crystal & case & theory & remark & result \\
\hline
gaseous InI3 & name: indium triiodide & ωB97M-V//ωB97X-D3(BJ) & not checked against measurements; probably a little low, as the bonds to iodine come out too short & vertical first electron affinity 1.19 eV; anion vertical electron detachment energy (VEDE) 3.15 eV \\
gaseous Mo(CO)2(CNMe) & name: dicarbonyl(methyl isocyanide)molybdenum & ωB97M-V//ωB97X-D3(BJ) & not checked against measurements & vertical first electron affinity 0.59 eV; electron affinity (adiabatic) 0.78 eV; anion vertical electron detachment energy (VEDE) 0.94 eV \\
gaseous Ni(CO)2(py) & name: dicarbonyl(pyridine)nickel & PBE0-D3(BJ)//ωB97X-D3(BJ) & not checked against measurements & vertical first electron affinity 0.48 eV; electron affinity (adiabatic) 0.75 eV; anion vertical electron detachment energy (VEDE) 0.85 eV \\
gaseous NbI5 & name: niobium pentaiodide & r2SCAN-D4//ωB97X-D3(BJ) & not checked against measurements; probably a little low, as the bonds to iodine come out too short & vertical first electron affinity 2.97 eV; anion vertical electron detachment energy (VEDE) 3.16 eV \\
gaseous SiFI & name: fluoroiodosilylene & ωB97M-V//ωB97X-D3(BJ) & not checked against measurements & vertical first electron affinity 0.81 eV; electron affinity (adiabatic) 1.08 eV; anion vertical electron detachment energy (VEDE) 1.23 eV \\
gaseous Mo(EtCp)(CO)2(NO) & name: dicarbonyl(ethylcyclopentadienyl)(nitrosyl)molybdenum & B2GP-PLYP-D3(BJ)//ωB97X-D3(BJ) & not checked against measurements & vertical first electron affinity -0.22 eV \\
gaseous Zr(O)H & name: hydridooxozirconium & CCSD(T)//ωB97X-D3(BJ) & not checked against measurements; spin-contaminated & vertical first electron affinity 1.32 eV; electron affinity (adiabatic) 1.38 eV; anion vertical electron detachment energy (VEDE) 1.39 eV \\
gaseous Ni(CO)2(PF3) & name: dicarbonyl(trifluorophosphine)nickel & B2GP-PLYP-D3(BJ)//ωB97X-D3(BJ) & not checked against measurements; spin-contaminated & vertical first electron affinity 0.87 eV \\
gaseous RhBr & name: rhodium monobromide & r2SCAN-D4//ωB97X-D3(BJ) & not checked against measurements & vertical first electron affinity 1.61 eV; electron affinity (adiabatic) 1.68 eV; anion vertical electron detachment energy (VEDE) 1.69 eV \\
gaseous Co(EtCp) & name: (ethylcyclopentadienyl)cobalt & ωB97M-V//ωB97X-D3(BJ) & not checked against measurements & vertical first electron affinity 0.56 eV; electron affinity (adiabatic) 0.66 eV; anion vertical electron detachment energy (VEDE) 0.67 eV \\
gaseous LuI2 & name: lutetium diiodide & B2GP-PLYP-D3(BJ)//ωB97X-D3(BJ) & not checked against measurements; probably a little low, as the bonds to iodine come out too short & vertical first electron affinity 1.62 eV; anion vertical electron detachment energy (VEDE) 1.86 eV \\
gaseous SiBr3I & name: tribromoiodosilane & CCSD(T)//ωB97X-D3(BJ) & not checked against measurements & vertical first electron affinity 0.22 eV; electron affinity (adiabatic) 1.39 eV; anion vertical electron detachment energy (VEDE) 2.70 eV \\
gaseous MnI(CO)5 & name: pentacarbonyliodomanganese & B2GP-PLYP-D3(BJ)//ωB97X-D3(BJ) & not checked against measurements; the double hybrid and the other functionals disagree; spin-contaminated; probably a little low, as the bonds to iodine come out too short & vertical first electron affinity -0.26 eV \\
gaseous Mn(EtCp)2 & name: bis(ethylcyclopentadienyl)manganese & PBE0-D3(BJ)//ωB97X-D3(BJ) & not checked against measurements; a ground state's spin is unsure & vertical first electron affinity 0.16 eV \\
gaseous PtS2 & name: platinum disulfide & CCSD(T)//ωB97X-D3(BJ) & not checked against measurements; spin-contaminated & vertical first electron affinity 3.10 eV \\
gaseous Cr(CO)3 & name: tricarbonylchromium & CCSD(T)//ωB97X-D3(BJ) & not checked against measurements; a ground state's spin is unsure & vertical first electron affinity 1.14 eV; electron affinity (adiabatic) 1.33 eV; anion vertical electron detachment energy (VEDE) 1.37 eV \\
gaseous Mn(MeCp) & name: (methylcyclopentadienyl)manganese & B2GP-PLYP-D3(BJ)//ωB97X-D3(BJ) & not checked against measurements & vertical first electron affinity 0.43 eV; electron affinity (adiabatic) 0.76 eV; anion vertical electron detachment energy (VEDE) 1.22 eV \\
gaseous CuF(NH2) & name: amidofluorocopper & B2GP-PLYP-D3(BJ)//ωB97X-D3(BJ) & not checked against measurements; the double hybrid and the other functionals disagree & vertical first electron affinity 3.11 eV; electron affinity (adiabatic) 3.24 eV \\
gaseous NbS & name: niobium monosulfide & ωB97M-V//ωB97X-D3(BJ) & not checked against measurements; spin-contaminated & vertical first electron affinity 1.24 eV \\
gaseous Mn(MeCp)(CO)2 & name: dicarbonyl(methylcyclopentadienyl)manganese & ωB97M-V//ωB97X-D3(BJ) & not checked against measurements; a ground state's spin is unsure; spin-contaminated & vertical first electron affinity 0.86 eV \\
gaseous MoCl5(OH) & name: pentachloro(hydroxo)molybdenum & ωB97M-V//ωB97X-D3(BJ) & not checked against measurements; far from the other functionals & vertical first electron affinity 4.62 eV; electron affinity (adiabatic) 4.93 eV; anion vertical electron detachment energy (VEDE) 5.08 eV \\
gaseous InF2I & name: difluoroiodoindium & CCSD(T)//ωB97X-D3(BJ) & not checked against measurements; probably a little low, as the bonds to iodine come out too short & vertical first electron affinity 1.23 eV; anion vertical electron detachment energy (VEDE) 3.31 eV \\
gaseous CF2BrI & name: bromodifluoroiodomethane & PBE0-D3(BJ)//ωB97X-D3(BJ) & not checked against measurements & vertical first electron affinity 0.49 eV; electron affinity (adiabatic) 1.62 eV; anion vertical electron detachment energy (VEDE) 2.82 eV \\
gaseous TaCl2I & name: dichloroiodotantalum & CCSD(T)//ωB97X-D3(BJ) & not checked against measurements; a ground state's spin is unsure; probably a little low, as the bonds to iodine come out too short & vertical first electron affinity 1.32 eV \\
gaseous RuO4 & name: ruthenium tetroxide & r2SCAN-D4//ωB97X-D3(BJ) & not checked against measurements & vertical first electron affinity 2.24 eV; electron affinity (adiabatic) 2.83 eV \\
gaseous VO2Br & name: bromodioxovanadium & ωB97M-V//ωB97X-D3(BJ) & not checked against measurements; unsure, as CCSD(T) disagrees & vertical first electron affinity 2.86 eV; electron affinity (adiabatic) 3.25 eV \\
gaseous GeClI & name: chloroiodogermylene & CCSD(T)//ωB97X-D3(BJ) & not checked against measurements; probably a little low, as the bonds to iodine come out too short & vertical first electron affinity 1.43 eV; anion vertical electron detachment energy (VEDE) 1.82 eV \\
gaseous SiFClI2 & name: chlorofluorodiiodosilane & PBE0-D3(BJ)//ωB97X-D3(BJ) & not checked against measurements & vertical first electron affinity 0.24 eV; electron affinity (adiabatic) 1.54 eV; anion vertical electron detachment energy (VEDE) 2.79 eV \\
gaseous Co(O)H2 & name: dihydridooxocobalt & r2SCAN-D4//ωB97X-D3(BJ) & not checked against measurements; the double hybrid and the other functionals disagree; a species has a lower, rearranged form; the neutral has a lower form & vertical first electron affinity 1.64 eV \\
gaseous InFI2 & name: fluorodiiodoindium & r2SCAN-D4//ωB97X-D3(BJ) & not checked against measurements; probably a little low, as the bonds to iodine come out too short & vertical first electron affinity 1.27 eV; anion vertical electron detachment energy (VEDE) 3.19 eV \\
gaseous MoI2 & name: molybdenum diiodide & CCSD(T)//ωB97X-D3(BJ) & not checked against measurements; probably a little low, as the bonds to iodine come out too short & vertical first electron affinity 2.19 eV; anion vertical electron detachment energy (VEDE) 2.90 eV \\
gaseous TiI2 & name: titanium diiodide & r2SCAN-D4//ωB97X-D3(BJ) & not checked against measurements; probably a little low, as the bonds to iodine come out too short & vertical first electron affinity 1.58 eV \\